a-GeS₂, reaction S-S + HBr → S-Br + H-S of one molecule with one S-S bond, at one typical 2.06 Å bond, attacked S bonded to 1 S and 1 Ge, leaving S bonded to 1 S and 1 Ge at 94° to the bond / r²SCAN+rVV10 (remark: a learned potential made the glass) / zero-point correction to the energy of the molecule beside the bond before it reacts (relative to the free gas and the empty glass) 0.03 eV / zero-point correction to the transition-state energy (relative to the free gas and the empty glass) 0.07 eV / zero-point correction to the reaction energy (from the free gas and the empty glass) 0.06 eV